Calculated properties

| Compound | Space group | Case | Method | Remark | Result |
|---|---|---|---|---|---|
| β-Si3N4(0001) with 6.0 F and 6.0 NH per nm², after adsorbing 1.3 HF per nm² | - | reaction HF(g) → HF(surface, split or whole), 1.50 nm² cell | RPBE//r2SCAN+rVV10 | not checked against measurements; a rebuilt layer, which a real surface needn't reach | mean reaction energy (from zero up to this coverage) -0.67 eV; mean reaction energy (from 0.7 per nm² up to this coverage) -1.32 eV |
| bare α-Al₂O₃ (0001) substrate | - | surface Al atom (bonded to 3 O, and to Cl of the adsorbate; 0.5 Å above the adsorbate-free surface's top heavy atom) beside the adsorbed product of the step SiMe3Cl → SiMe3* + Cl*, surface coverage 0.73 nm⁻² | r2SCAN ΔSCF on r2SCAN+rVV10 geometries | its lab check passed, but had no case like this; the product may have lower forms | core-level Al 2p3/2 binding-energy shift (relative to the substrate's own line) -0.80 eV; initial-state part of the Al 2p3/2 shift (relative to the substrate's own line) -1.10 eV; final-state (screening) part of the Al 2p3/2 shift (relative to the substrate's own line) 0.30 eV |
| Au | Fm-3m | Ir on Au's site | r2SCAN | the same calculation in PBEsol missed its lab check | isotropic principal value of the elastic dipole (positive if it expands the crystal) -3.4 eV |
| intermediate in the aqueous cleavage of the Si-N bond of Si(CH3)(OH)2-NHSiH3 (a cluster model of SiCN) by water | - | 3 further explicit waters, in pure water, associative path; at this point: adduct | ωB97M-V/SMD//B3LYP-D4 | - | Si-N Wiberg bond order (bond to the leaving group) 0.41; intrinsic atomic orbital charge on the central Si 1.75 e; intrinsic atomic orbital charge on the leaving N -0.93 e |
| C₂H₄ on clean NiAl(110) | - | intact molecule, surface coverage 1.08 nm^-2 | RPBE | the same calculation in r2SCAN+rVV10 missed its lab check | adsorption energy (negative if bound) 0.06 eV |
| low-density a-InGaZnO₄ model with ρ = 5.53 g·cm⁻³ | - | Zn atom (bonded to 4 O; 3.72 Å from the defect) at an O vacancy (charge 0; the missing O was bonded to 1 Ga and 3 Zn; nearest metals Zn at 1.7 Å, Ga at 1.8 Å, Zn at 2.2 Å, Zn at 3.3 Å and Zn at 3.5 Å) | LAK on r2SCAN geometries | such values missed their lab check; a learned potential made the glass; the sign means little, as η is near 1 | quadrupole coupling C_Q of ⁶⁷Zn 28.0 MHz |
| reactant-complex minimum on the gas-phase potential energy surface for the protolysis MoCl₄ + HN(CH₃)₂ → Mo(N(CH₃)₂)Cl₃ + HCl | - | spin triplet | PBE0-D3(BJ)//ωB97X-D3(BJ) | not checked against measurements | enthalpy at 298 K relative to the separated reactants -118.4 kJ/mol |
| a free-standing (001) film of 6 cation layers cut from polar orthorhombic (Pca21) Hf0.5Zr0.5O2 | - | polar axis c, Hf and Zr in alternate planes, 1×2 cell, with 2 × (OH⁻ added on the positive face and H⁺ added on the negative face), doped with 2 La for Hf and 1 O vacancy per 53 Å² cell, dopants in the middle layers | PBEsol on r2SCAN+rVV10 geometries | not checked against measurements; the doped film is only metastable; sensitive to the arrangement of H; its sign can depend on which middle layer the dopants took | change on doping in the vacuum-level step (polarization's positive face minus polarization's negative face) -0.08 eV |